Simulation summary

the lanthanum ruthenium phosphide La3Ru4P4 [Immm] was studied in DFT-r2SCAN, where its d_NN(Ru–P) equals 2.36 Å and its d_NN(La–P) equals 3.05 Å.
Ti2CrNi9 intermetallic [P4/mmm] was studied in DFT-r2SCAN, where its lightness (L*) equals 85, its a* (CIELAB colour) equals 2, its CIELAB b* (+ yellow, − blue) equals -2 and its chroma in the CIE L*a*b* colour space equals 2.